DFT results

At the vdW-DF-C09 level, BaCu3Ru4O12 (Im-3) shows a total magnetic moment per atom of 0.00 Bohr magnetons per atom. At the r²SCAN level, Co2ZrO4 (P41, no. 76) shows a total magnetic moment per atom of 0.00 Bohr magnetons per atom. At the PBE level, YScV2O6 (P-3m1, no. 164) shows a total magnetic moment per atom of 0.32 Bohr magnetons per atom. At the PBEsol level, LaNi4Cu (P-6m2, no. 187) (+1% [0001] uniaxial strain) (remark: doubtful) shows a total magnetic moment per atom of 0.08 Bohr magnetons per atom. According to PBEsol, Cs3CuF5 (P4/mbm, no. 127) has a total magnetic moment per atom of 0.11 Bohr magnetons per atom. According to PBEsol, RuAg (Cmmm, no. 65) has a total magnetic moment per atom of 0.28 Bohr magnetons per atom. According to PBE+D3(BJ), Ti3VS8 (P2/m, no. 10) has a total magnetic moment per atom of 0.07 Bohr magnetons per atom. At the PBEsol level, a two-dimensional (2D) nanosheet of VSe2 (vanadium(IV) selenide) (uniaxially strained by +1% along a shortest lattice vector) (remark: not the ground state; doubtful) shows a total magnetic moment per atom of 0.10 Bohr magnetons per atom. According to r²SCAN, MnAuSb (P4/nmm, no. 129) has a total magnetic moment per atom of 0.00 Bohr magnetons per atom. According to PBE+D3(BJ), V2SSe3 (P3m1, no. 156) has a total magnetic moment per atom of 0.26 Bohr magnetons per atom. According to LDA, HfVO4 (I-4m2) has a total magnetic moment per atom of 0.15 Bohr magnetons per atom. According to LDA, Cs2OsBr6 (Fm-3m, no. 225) has a total magnetic moment per atom of 0.23 Bohr magnetons per atom. According to PBEsol, CsCl-type iron monoaluminide (ε_biax = -1% in the (001) plane) has a total magnetic moment per atom of 0.36 Bohr magnetons per atom. According to HSEsol, Mn2ZnTe3 (P-3m1, no. 164) (-1.5% [0001] uniaxial strain) has a total magnetic moment per atom of 1.61 Bohr magnetons per atom. At the revPBE level, TiAl3O6 (R3, no. 146) shows a total magnetic moment per atom of 0.10 Bohr magnetons per atom. According to rev-vdW-DF2, Bi2CoAlO6 (Pmm2, no. 25) (remark: not the ground state) has a total magnetic moment per atom of 0.40 Bohr magnetons per atom.